Calculated properties

HSE06 run on tetragonal Y3Ru2Au intermetallic [P4/mmm] (remark: doubtful) finished: DOS within ~0.2 eV of EF = 0.411 states/eV per atom
AFQMC run on tetragonal lithium strontium silver oxide LiSr2AgO4 [P4/mmm] finished: E_coh = 4.325 eV atom⁻¹
r2SCAN run on trigonal Al6N5P [P31m] finished: conduction-band effective mass = 0.31 m_e
PBEsol run on orthorhombic lead mercury selenide PbHg4Se5 [Imm2] (remark: doubtful) finished: one-third of the trace of the high-frequency dielectric tensor = 12.22, mean long-wavelength refractive index = 3.495
HSE06 run on cubic CdHe2TiF6 [Fm-3m] finished: average volume per atom = 13.8 Å3/atom
HSE06 run on rhombohedral cesium rubidium beryllium phosphide Cs2Rb2BeP2 [R-3m] finished: computed E_gap = 1.54 eV
vdW-DF run on ZrNb2ReS8 [P3m1], -0.8% biaxial strain in the (0001) plane (remark: doubtful: a missing or small moment may come from starting with too little spin, or none) finished: net magnetic moment μ = 0.01 μ_B/atom
PBEsol run on monoclinic Hg3TeS2 [C2] finished: average volume per atom = 25.9 Å3/atom
HSE06 run on trigonal Hf2TiSiC4 [P3m1], at 2 GPa finished: dilatation ΔV/V = -1.145 %
r2SCAN run on orthorhombic barium magnesium oxide BaMg3O4 [Cmmm] finished: hole conductivity effective mass (directional harmonic mean) = 1.056 m_e
HSE06 run on orthorhombic ordered PbSe0.5Te0.5 [Pmm2], +2.4% uniaxial deformation along [010], cell otherwise fixed finished: average nearest-neighbor distance = 3.060 Å, shortest Pb nearest-neighbour distance = 2.958 Å, maximum first-shell Pb–neighbour separation r_max = 3.470 Å
HSE12s run on monoclinic BaMgPdCd intermetallic [Cm] finished: average volume per atom = 29.0 Å3/atom